DFT results

1. initially bare β-Si3N4(10-10), then modified (2 N replaced by 3 O: 3.0 per nm²), recoil ejection of SiO3 from the surface, kick along the outward normal to the group SiO3 as a whole with ligands that it shared with its neighbours, which has 1 Si-N and 3 O-Si bonds to the surface and whose Si lies 1.04 Å below the highest atom, 1.32 nm² cell at 0 K: DFT (r2SCAN) mean Bader charge on the bonded Si neighbors before the kick 3.10 e